Computed values

compound; case; method; remark; core-level Si 2p3/2 binding-energy shift (relative to Si bonded to 2 Cl in gaseous SiCl2) [eV]
α-cristobalite SiO2(101) surface with 4.9 single silanol groups per nm²; "Si atom (in Cl2Si; bonded to 2 Cl, and to O and Si of the surface) of reacted SiCl2 (turned into Cl2HOSi (with OH from the slab, on Si)), surface coverage 0.61 nm⁻²"; HSE06 ΔSCF on r²SCAN+rVV10 geometries; "not checked against measurements; other products may be lower"; -1.18